Simulation summary

1. Ge7Si (Cm), +1.5% uniaxial strain along [100]: Tersoff (force field) atomic volume 22.5 Å^3/atom
2. monoclinic ordered W0.5Mo0.5PAs (Cm, #8): BLYP theoretical E_gap 0.00 eV
3. rhombohedral SrBi2PbO6 (R3, #146): DFT-PBEsol theoretical E_gap 1.77 eV
4. monoclinic HfNbSeTe3 (Pm, #6): EV93 electronic density of states near the Fermi level (within about 0.2 eV) 0.519 states/eV per atom
5. MgPb3S3Se (R3m), +4.5% biaxial strain in the (0001) plane, other dimensions held: DFT-r2SCAN average nearest-neighbor distance ⟨dNN⟩ 2.973 Å, minimum distance from S to its nearest neighbors 2.821 Å, longest S bond length in the first coordination shell 3.086 Å
6. trigonal CoAu2CuSn4 (P3m1, #156): PET-OMat-S (machine-learned potential) (remark: without LO-TO splitting) highest Γ-point phonon frequency 230 1/cm
7. SnPt2SSe5 (P3m1), +3% biaxial strain in the (0001) plane, other dimensions held: r²SCAN+D3(BJ) theoretical E_gap 0.00 eV
8. orthorhombic CsMg3CdSb3 (Pmm2, #25): EV93 theoretical E_gap 0.79 eV